Calculated properties

With rev-vdW-DF2 on r2SCAN+rVV10 geometries, we obtain for Ga adatom on a free-standing InSe monolayer containing a single top-layer Se vacancy (remark: the same calculation in r2SCAN+rVV10 missed its lab check) an energy of the transition state for crossing the sheet, with the free atom as zero of -0.36 eV and an energy difference between the penetration transition state and an adatom on the pristine sheet, positive if the transition state is higher of 1.00 eV.
With r2SCAN+rVV10, we obtain for a lone H atom on a substrate-free monolayer of hexagonal BN with one vacant B site (remark: not checked against measurements; roughly relaxed, and needn't be a minimum or a saddle) an energy with respect to the isolated atom, constrained at the neck of the widest channel of -4.74 eV.
With rev-vdW-DF2 on r2SCAN+rVV10 geometries, we obtain for a single Br atom on free-standing monolayer h-BN with a four-atom hole (one N and its three neighbours) whose 6 edge atoms are each terminated by one H (remark: r2SCAN+rVV10 missed the one such barrier measured; partly strain, at r2SCAN+rVV10's lattice constant) an energy at the translocation transition state referenced to the gas-phase atom of 0.92 eV, an ETS for penetration relative to ½ Br2 of 2.16 eV and a transmission transition-state energy referenced to the adsorbed atom on the undefected layer of 1.51 eV.
With r2SCAN+rVV10, we obtain for a lone S atom on free-standing monolayer h-BN with a four-atom defect hole consisting of one B site and its three neighbouring sites (remark: r2SCAN+rVV10 missed the one such barrier measured; bonds of the sheet break open) an energy at the translocation transition state referenced to the gas-phase atom of -5.08 eV and a transmission transition-state energy referenced to the adsorbed atom on the undefected layer of -4.33 eV.
With r2SCAN+rVV10, we obtain for one Se atom on free-standing monolayer 1H-MoS2 lacking two S atoms, one from each face and as near each other as possible (remark: r2SCAN+rVV10 missed the one such barrier measured; bonds of the sheet break open) an energy at the translocation transition state referenced to the gas-phase atom of -1.53 eV and a transmission transition-state energy referenced to the adsorbed atom on the undefected layer of -0.02 eV.
Calculations on one Si atom on free-standing monolayer h-BN with a four-atom hole (one N and its three neighbours) whose 6 rim atoms are replaced by O with r2SCAN+rVV10 (remark: not checked against measurements; roughly relaxed, and needn't be a minimum or a saddle) yield an energy with respect to the isolated atom, constrained at the neck of the widest channel of 0.38 eV.
Calculations on a lone O atom on free-standing monolayer h-BN with a four-atom defect hole consisting of one N site and its three neighbouring sites with RPBE-D3(0) on r2SCAN+rVV10 geometries (remark: r2SCAN+rVV10 missed the one such barrier measured; bonds of the sheet break open; partly strain, at r2SCAN+rVV10's lattice constant) yield an energy at the translocation transition state referenced to the gas-phase atom of -4.59 eV, an ETS for penetration relative to ½ O2 of -1.71 eV and a transmission transition-state energy referenced to the adsorbed atom on the undefected layer of -2.99 eV.